First-principles data

HSE06 run on CdS4Zn3 (space group Cm), (010) surface plane, 3.9 Å film finished: surface energy = 0.3 J/m²
LDA run on HfVGa (space group P4/nmm), (100) surface, 3.7 Å film (remark: doubtful: it includes the strain energy of another functional's geometry) finished: surface energy = 2.4 J/m²
HSE12s run on Ag2LaZn2 (space group I4/mmm), (100) surface plane, 4.3 Å film (remark: doubtful: it includes the strain energy of another functional's geometry) finished: surface energy = 0.9 J/m²
HSE12s run on VHfNbC3 (space group P3m1), (11-20) surface, 4.7 Å film (remark: doubtful: it includes the strain energy of another functional's geometry) finished: surface energy = 3.6 J/m²
HSE12s run on AuFeZn (space group P4/nmm), (101) surface plane, 11.3 Å film (remark: doubtful: it includes the strain energy of another functional's geometry) finished: surface energy = 1.1 J/m²
PBEsol run on BaSr (space group P-3m1), (10-10) surface plane, 11.0 Å film finished: surface energy = 0.4 J/m²
PET-MAD-S 1.6 (machine-learned potential) run on Al3In2RhY3 (space group P-62m), (10-10) surface plane, 6.2 Å film finished: surface energy = 1.3 J/m²
r2SCAN run on NiAuSn6 (space group C2/m), (110) surface, 9.9 Å film finished: surface energy = 0.6 J/m²